We ran SevenNet-l3i5 (machine-learned potential) on a sheet of ZrSnSe4 in P2/m (1 layer) (remark: doubtful: it includes the strain energy of another functional's geometry) and found that its formation enthalpy is -0.83 eV/atom. When a nanosheet of Al2Ga2SSeTe2 is calculated with PET-OMAD-S+D3(BJ) (machine-learned potential), the formation enthalpy is -0.34 eV/atom. When Al2NP in #160 is calculated with r²SCAN (remark: doubtful: it includes the strain energy of another functional's geometry), the formation enthalpy is -0.83 eV/atom. When a nanosheet of Mo2STe7W2 in #6 (1L) is calculated with PBE+rVV10L (remark: doubtful: it includes the strain energy of another functional's geometry), the formation enthalpy is -0.20 eV/atom. We ran SevenNet-l3i5 (machine-learned potential) on 2H-gallium monophosphide and found that its formation enthalpy is -0.41 eV/atom. Experiment gives GaP (zincblende, F-43m) a formation enthalpy of -100.2 kJ/mol (298 K). When CuNi3Al4 in Im-3m is calculated with PBE, the formation enthalpy is -0.56 eV/atom. We ran r²SCAN on GaInTe4Zn in #82 and found that its formation enthalpy is -0.48 eV/atom. When B6Mg2Mn in #12 is calculated with PET-OMat-S (machine-learned potential), the formation enthalpy is -0.17 eV/atom. When AlCu3 in #59 is calculated with LDA (remark: doubtful: it includes the strain energy of another functional's geometry), the formation enthalpy is -0.17 eV/atom. In experiments on AlCu3 (phase not stated), the formation enthalpy is -16.8 kcal/mol (298 K). We ran r2SCAN+SOC on ordered PtGe0.5Si0.5 in #26 (remark: doubtful: it includes the strain energy of another functional's geometry) and found that its formation enthalpy is -0.53 eV/atom. We ran AM05 on C54 titanium disilicide in #70 (remark: doubtful: it includes the strain energy of another functional's geometry) and found that its formation enthalpy is -0.72 eV/atom. Experimentally, it has a formation enthalpy of -42.9 kcal/mol (orthorhombic). We ran MACE-MPA-0 (machine-learned potential) on O6PbSnSrTi in #160 and found that its formation enthalpy is -2.41 eV/atom.